Simulation summary

La2IrSi2 (C2/m) by r2SCAN → imaginary part of the dielectric constant due to interband transitions at 3 eV 14, imaginary part of the dielectric constant due to interband transitions at 5 eV 9.6
cubic Ti<sub>2</sub>MnCu (Fm-3m, #225) by r2SCAN → imaginary part of the dielectric constant due to interband transitions at 3 eV 26, imaginary part of the dielectric constant due to interband transitions at 5 eV 9.8
rhombohedral BaIr<sub>6</sub>Al<sub>12</sub> (R-3m, #166) by r2SCAN → imaginary part of the dielectric constant due to interband transitions at 3 eV 14, imaginary part of the dielectric constant due to interband transitions at 5 eV 9.8
tetragonal Ca<sub>2</sub>IrSn<sub>8</sub> (P4/mmm, #123) by r2SCAN → imaginary part of the dielectric constant due to interband transitions at 3 eV 13, imaginary part of the dielectric constant due to interband transitions at 5 eV 5.9
tetragonal Mg<sub>4</sub>ZnGa<sub>5</sub> (P4/mmm, #123) by r2SCAN → imaginary part of the dielectric constant due to interband transitions at 0.5 eV 186, imaginary part of the dielectric constant due to interband transitions at 0.75 eV 48, imaginary part of the dielectric constant due to interband transitions at 1 eV 20, imaginary part of the dielectric constant due to interband transitions at 1.25 eV 11, imaginary part of the dielectric constant due to interband transitions at 1.5 eV 7.0, imaginary part of the dielectric constant due to interband transitions at 2 eV 5.8
SnBi2Se (P21/m) by r²SCAN+rVV10 → imaginary part of the dielectric constant due to interband transitions at 0.5 eV 61, imaginary part of the dielectric constant due to interband transitions at 0.75 eV 32, imaginary part of the dielectric constant due to interband transitions at 1 eV 21, imaginary part of the dielectric constant due to interband transitions at 1.25 eV 17, imaginary part of the dielectric constant due to interband transitions at 1.5 eV 17, imaginary part of the dielectric constant due to interband transitions at 2 eV 14
ScPt2Si3 (C2/m) by r2SCAN → imaginary part of the dielectric constant due to interband transitions at 0.5 eV 34, imaginary part of the dielectric constant due to interband transitions at 0.75 eV 25, imaginary part of the dielectric constant due to interband transitions at 1 eV 18, imaginary part of the dielectric constant due to interband transitions at 1.25 eV 22, imaginary part of the dielectric constant due to interband transitions at 1.5 eV 26, imaginary part of the dielectric constant due to interband transitions at 2 eV 19
CaPtGa (Pnma) by r2SCAN → imaginary part of the dielectric constant due to interband transitions at 3 eV 12, imaginary part of the dielectric constant due to interband transitions at 5 eV 6.1
Ca2TiPt4Ge3 (P-4m2) by r2SCAN → imaginary part of the dielectric constant due to interband transitions at 3 eV 9.4, imaginary part of the dielectric constant due to interband transitions at 5 eV 8.3
orthorhombic La<sub>2</sub>Cu<sub>2</sub>Ga (Cmmm, #65) by r2SCAN → imaginary part of the dielectric constant due to interband transitions at 3 eV 9.2, imaginary part of the dielectric constant due to interband transitions at 5 eV 7.1
Mg2Ni2In3 (C2/m) by r2SCAN → imaginary part of the dielectric constant due to interband transitions at 0.5 eV 49, imaginary part of the dielectric constant due to interband transitions at 0.75 eV 36, imaginary part of the dielectric constant due to interband transitions at 1 eV 30, imaginary part of the dielectric constant due to interband transitions at 1.25 eV 28, imaginary part of the dielectric constant due to interband transitions at 1.5 eV 25, imaginary part of the dielectric constant due to interband transitions at 2 eV 21
Zr4Ag3Au (P4mm) by r2SCAN → imaginary part of the dielectric constant due to interband transitions at 0.5 eV 9.0, imaginary part of the dielectric constant due to interband transitions at 0.75 eV 8.7, imaginary part of the dielectric constant due to interband transitions at 1 eV 21, imaginary part of the dielectric constant due to interband transitions at 1.25 eV 27, imaginary part of the dielectric constant due to interband transitions at 1.5 eV 27, imaginary part of the dielectric constant due to interband transitions at 2 eV 26
tetragonal CoRh<sub>2</sub>Ga<sub>3</sub> (P4/mmm, #123) by r2SCAN → imaginary part of the dielectric constant due to interband transitions at 0.5 eV 35, imaginary part of the dielectric constant due to interband transitions at 0.75 eV 31, imaginary part of the dielectric constant due to interband transitions at 1 eV 27, imaginary part of the dielectric constant due to interband transitions at 1.25 eV 23, imaginary part of the dielectric constant due to interband transitions at 1.5 eV 20, imaginary part of the dielectric constant due to interband transitions at 2 eV 16
orthorhombic Y<sub>3</sub>RhPt<sub>2</sub>AlSn<sub>2</sub> (Amm2, #38) by r2SCAN → imaginary part of the dielectric constant due to interband transitions at 0.5 eV 23, imaginary part of the dielectric constant due to interband transitions at 0.75 eV 12, imaginary part of the dielectric constant due to interband transitions at 1 eV 15, imaginary part of the dielectric constant due to interband transitions at 1.25 eV 18, imaginary part of the dielectric constant due to interband transitions at 1.5 eV 18, imaginary part of the dielectric constant due to interband transitions at 2 eV 18
cubic TiNbMoIr (F-43m, #216) by r2SCAN → imaginary part of the dielectric constant due to interband transitions at 0.5 eV 22, imaginary part of the dielectric constant due to interband transitions at 0.75 eV 46, imaginary part of the dielectric constant due to interband transitions at 1 eV 39, imaginary part of the dielectric constant due to interband transitions at 1.25 eV 26, imaginary part of the dielectric constant due to interband transitions at 1.5 eV 37, imaginary part of the dielectric constant due to interband transitions at 2 eV 54
tetragonal Pd<sub>4</sub>Cu<sub>3</sub>In (I4/mmm, #139) by r2SCAN → imaginary part of the dielectric constant due to interband transitions at 0.5 eV 51, imaginary part of the dielectric constant due to interband transitions at 0.75 eV 25, imaginary part of the dielectric constant due to interband transitions at 1 eV 30, imaginary part of the dielectric constant due to interband transitions at 1.25 eV 25, imaginary part of the dielectric constant due to interband transitions at 1.5 eV 22, imaginary part of the dielectric constant due to interband transitions at 2 eV 17
orthorhombic Sr<sub>3</sub>Cu<sub>2</sub>In<sub>9</sub> (Immm, #71) by r2SCAN → imaginary part of the dielectric constant due to interband transitions at 0.5 eV 64, imaginary part of the dielectric constant due to interband transitions at 0.75 eV 59, imaginary part of the dielectric constant due to interband transitions at 1 eV 40, imaginary part of the dielectric constant due to interband transitions at 1.25 eV 30, imaginary part of the dielectric constant due to interband transitions at 1.5 eV 27, imaginary part of the dielectric constant due to interband transitions at 2 eV 24
Ni4Cu (Immm) by r2SCAN → imaginary part of the dielectric constant due to interband transitions at 3 eV 9.8, imaginary part of the dielectric constant due to interband transitions at 5 eV 3.9
monoclinic La<sub>6</sub>ZnSe<sub>5</sub> (C2/m, #12) by r²SCAN+rVV10 → imaginary part of the dielectric constant due to interband transitions at 3 eV 4.4, imaginary part of the dielectric constant due to interband transitions at 5 eV 7.0
orthorhombic Sc<sub>2</sub>Os<sub>5</sub>B<sub>4</sub> (Pbam, #55) by r2SCAN → imaginary part of the dielectric constant due to interband transitions at 0.5 eV 3.8, imaginary part of the dielectric constant due to interband transitions at 0.75 eV 9.5, imaginary part of the dielectric constant due to interband transitions at 1 eV 11, imaginary part of the dielectric constant due to interband transitions at 1.25 eV 14, imaginary part of the dielectric constant due to interband transitions at 1.5 eV 13, imaginary part of the dielectric constant due to interband transitions at 2 eV 17
rhombohedral Cu<sub>4</sub>Zn<sub>3</sub> (R-3, #148) by r2SCAN → imaginary part of the dielectric constant due to interband transitions at 0.5 eV 10, imaginary part of the dielectric constant due to interband transitions at 0.75 eV 3.1, imaginary part of the dielectric constant due to interband transitions at 1 eV 1.6, imaginary part of the dielectric constant due to interband transitions at 1.25 eV 1.0, imaginary part of the dielectric constant due to interband transitions at 1.5 eV 0.79, imaginary part of the dielectric constant due to interband transitions at 2 eV 0.64
hexagonal YbCu<sub>2</sub> (P6<sub>3</sub>/mmc, #194) by r2SCAN → imaginary part of the dielectric constant due to interband transitions at 3 eV 10, imaginary part of the dielectric constant due to interband transitions at 5 eV 4.7
orthorhombic Ni<sub>2</sub>Cu<sub>3</sub>Al (Cmmm, #65) by r2SCAN → imaginary part of the dielectric constant due to interband transitions at 3 eV 11, imaginary part of the dielectric constant due to interband transitions at 5 eV 7.0
orthorhombic NbPSe (Immm, #71) by r2SCAN → imaginary part of the dielectric constant due to interband transitions at 0.5 eV 23, imaginary part of the dielectric constant due to interband transitions at 0.75 eV 18, imaginary part of the dielectric constant due to interband transitions at 1 eV 21, imaginary part of the dielectric constant due to interband transitions at 1.25 eV 18, imaginary part of the dielectric constant due to interband transitions at 1.5 eV 17, imaginary part of the dielectric constant due to interband transitions at 2 eV 14